Simulation summary

At the HSE06 on r²SCAN+rVV10 geometries level, Mg-substituted polar orthorhombic Hf0.75Zr0.25O2 with Mg on 3.12% of cation sites and 1.56% of the O sites vacant to compensate it (zero pressure, one Hf23Zr8MgO63 SQS) (remark: not checked against measurements) shows a calculated energy band gap (counting any defect levels) of 5.22 eV. At the HSE06 on r²SCAN+rVV10 geometries level, Nd-substituted polar orthorhombic HfO2 with Nd on 6.25% of cation sites and 1.56% of the O sites vacant to compensate it (+2% biaxial strain relative to the polar phase's (111) plane, lowest-energy orientation for this phase, one Hf30Nd2O63 SQS cell) (remark: not checked against measurements; 4f levels left out) shows a calculated energy band gap (counting any defect levels) of 5.02 eV.